Calculated properties

- CdZn6S7 in R3m: Stillinger-Weber (force field) lowest Γ-point phonon frequency excluding acoustic modes (imaginary reported as negative) 33.61 cm^-1
- cubic LiFe3C in Pm-3m: r²SCAN (remark: doubtful) lowest Γ-point phonon frequency excluding acoustic modes (imaginary reported as negative) 112.3 cm^-1